Computed values

formula & functional & remark & adsorption energy from the free atom (negative if bound) [eV] \\
\hline
individual Pt atom on the (0001) surface of Hf & RPBE & the same calculation in r2SCAN+rVV10 missed its lab check on metal adatoms; the slab's magnetism may be an artefact & -6.902 \\
individual Co adatom on Cu(111) in the presence of 0.25 ML of coadsorbed N & DFT (PBEsol) & the same calculation in r2SCAN+rVV10 missed its lab check on metal adatoms; the adatom is metastable, as it's lower once it enters or rearranges the surface; functionals disagree on its spin; the added element's arrangement is assumed & -6.066 \\
single Ti adatom on monolayer h-BN under 3% of biaxial tension & r²SCAN+rVV10 & this method missed its lab check on metal adatoms & -0.986 \\
individual Y atom on the (111) surface of Ir & DFT (PBEsol) & the same calculation in r2SCAN+rVV10 missed its lab check on metal adatoms & -7.015 \\
isolated W adatom on W(110) with 0.25 ML of Mo substituted into the surface layer & r²SCAN+rVV10 & this method missed its lab check on metal adatoms; the added element's arrangement is assumed & -6.869 \\
a single Mo adatom on two layers of pseudomorphic W on Ru(0001) & r²SCAN+rVV10 & this method missed its lab check on metal adatoms; probably depends on the cell's size; the added element's arrangement is assumed & -4.999 \\
individual Ag adatom on Al(111) at +3% (tensile) in-plane biaxial strain & RPBE & the same calculation in r2SCAN+rVV10 missed its lab check on metal adatoms & -1.819 \\
single W adatom on the Ta(110) surface alloy with 25 at.% Pb in the outermost layer & DFT (PBEsol) & the same calculation in r2SCAN+rVV10 missed its lab check on metal adatoms; the adatom is metastable, as it's lower once it enters or rearranges the surface; the added element's arrangement is assumed & -6.410 \\